First-principles data

Ti2Se3 (R-3c), (11-20) slab, 12.5 Å slab | PBEsol | electron work function 4.76 eV
Mg2HgZnTe4 (P3m1) | HSEsol | calculated lowest direct bandgap 1.251 eV
LaSnSe (P4/nmm), (100) slab, 8.4 Å slab | HSE12 (remark: doubtful) | calculated energy band gap 0.32 eV
Mn2Co (I41/amd), (001) slab, 5.2 Å slab | PBEsol (remark: not the ground state; doubtful: the cells may be in different spin or electronic states, so their differences needn't come from the stated change) | density of electronic states g(E) within roughly 0.2 eV on either side of the Fermi level 1.237 states/eV per atom | spin polarization near the Fermi level -14.63 % | largest on-site spin moment 2.876 Bohr magnetons
CrIr2Pd (R-3m), (11-20) slab, 13.4 Å slab | vdW-DF-C09 | calculated energy band gap 0.00 eV
LiLa2AuO2Te2 (P-4m2), sulfur atom occupying an oxygen lattice site (site 2 of 2), 1 in every 8 substituted | PBEsol+D3(BJ) | calculated width of the largest electronic gap close to EF 1.176 eV | calculated ε(lowest unoccupied) − ε(highest occupied) 1.176 eV
Ta4Nb2C3 (P31m), neutral tantalum antisite on the niobium site, 27-atom supercell, referenced to the pure elements | r2SCAN+SOC (remark: doubtful: it includes the strain energy of another functional's geometry) | defect formation energy -0.19 eV
Au4Cu5Zn (C2/m), (010) slab, 3.9 Å slab | HSE06 | density of electronic states g(E) within roughly 0.2 eV on either side of the Fermi level 0.301 states/eV per atom